Calculated properties

compound	functional	remark	result
59.2SiO2–25.4Y2O3–15.5Al2O3 glass (mol%)	a learned potential	-	mass density ρm 3.528 g cm⁻³; number of atoms per unit volume 74.67 atoms/nm³; mean coordination number (CN) of cations 5.022
amorphous Si86Al14 oxynitride with 86% N	r2SCAN+rVV10	a learned potential made the glass	material density 3.008 g cm⁻³; elastic modulus (E) 242 GPa; cation coordination number (mean) 4.03; mean bond distance 1.749 Å; ΔE_form -1.34 eV per atom
amorphous C50B40Si10 at 2.527 g/cm³	r2SCAN+rVV10	a learned potential made the glass	elastic modulus (E) 293 GPa; mean bond distance 1.663 Å; ΔE_form 0.306 eV per atom; calculated pressure -0.72 GPa
amorphous Si55B45 oxynitride with 10% N	r2SCAN with HSE06's shift	a learned potential made the glass	computed Tauc bandgap Eg 6.03 eV; refractive index (633 nm) 1.512
35SnO2–30GeO2–20WO3–15ZnO glass (mol%)	r²SCAN	a learned potential made the glass	low-frequency dielectric constant 11.0
Zr69W19B7P5 glass	r²SCAN	a learned potential made the glass	material density 8.220 g cm⁻³; mean coordination number 12.0; mean bond distance 3.058 Å; ΔE_form -0.0337 eV per atom
amorphous Ge20Si5Se45Te30	r2SCAN+rVV10	a learned potential made the glass	material density 4.550 g cm⁻³; elastic modulus (E) 15.5 GPa; mean coordination number 2.53; mean bond distance 2.478 Å; ΔE_form -0.120 eV per atom
amorphous Zn72W17Al11 oxide	r2SCAN with HSE06's shift	a learned potential made the glass	refractive index (633 nm) 2.006
amorphous Ge18S32Te32Se18	r2SCAN+rVV10	a learned potential made the glass	material density 4.186 g cm⁻³; elastic modulus (E) 17.0 GPa; mean coordination number 2.43; mean bond distance 2.425 Å; ΔE_form -0.0903 eV per atom
82.4ZrO2–17.6La2O3 glass (mol%)	r²SCAN	a learned potential made the glass	low-frequency dielectric constant 25.4
62.5SiO2–25La2O3–12.5GeO2 glass (mol%)	r²SCAN	a learned potential made the glass	low-frequency dielectric constant 11.6
Sb33S39Se28 glass	r2SCAN+rVV10	a learned potential made the glass	material density 4.394 g cm⁻³; elastic modulus (E) 20.5 GPa; mean bond distance 2.522 Å; ΔE_form -0.133 eV per atom
87TiO2–13PbO glass (mol%)	r2SCAN with HSE06's shift	a learned potential made the glass	computed Tauc bandgap Eg 3.83 eV; refractive index (633 nm) 2.405
76.9ZnO–20.5WO3–2.6Ga2O3 glass (mol%)	r2SCAN with HSE06's shift	a learned potential made the glass	refractive index (633 nm) 1.975
Si0.55Al0.3B0.15O0.762N0.676 glass	r²SCAN	a learned potential made the glass	low-frequency dielectric constant 6.99
As13Se41S31Te15 glass	r2SCAN with HSE06's shift	a learned potential made the glass	refractive index (1550 nm) 2.911
B38C38N24 glass (ρ = 3.014 g/cm³)	r2SCAN+rVV10	a learned potential made the glass	elastic modulus (E) 543 GPa; mean coordination number 3.74; mean bond distance 1.554 Å; ΔE_form -0.104 eV per atom; calculated pressure 11 GPa
amorphous Nb37La36Hf27 oxide	r2SCAN with HSE06's shift	a learned potential made the glass	computed Tauc bandgap Eg 4.48 eV; refractive index (633 nm) 2.114
W58B27Ta15 glass	r²SCAN	a learned potential made the glass	material density 16.39 g cm⁻³; mean coordination number 11.9; mean bond distance 2.710 Å; ΔE_form 0.0421 eV per atom
Ga25Ge15Se60 glass	r²SCAN	a learned potential made the glass	low-frequency dielectric constant 11.7
amorphous La41Nb29Ta21Hf9 oxide	r2SCAN+rVV10	a learned potential made the glass	material density 6.493 g cm⁻³; elastic modulus (E) 86.1 GPa; cation coordination number (mean) 6.47; mean bond distance 2.232 Å; ΔE_form -3.38 eV per atom
Ge19Ag15S66 glass	r²SCAN	a learned potential made the glass	low-frequency dielectric constant 9.05
Sb35Ag15Se50 glass	r2SCAN with HSE06's shift	a learned potential made the glass; this method failed a lab check: Tauc gap, between like materials	computed Tauc bandgap Eg 0.954 eV
Ge14Se48Te38 glass	r2SCAN with HSE06's shift	a learned potential made the glass	refractive index (1550 nm) 3.373